Calculated properties

According to LDA, the (100) surface of RuCo$_{2}$ in C2/m, no. 12 (9.0 Å film) has a density of electronic states g(E) within roughly 0.2 eV on either side of the Fermi level of 1.320 states/eV per atom, a spin polarization near the Fermi level of -13.90 % and a maximum atom-resolved spin moment of 1.743 μB.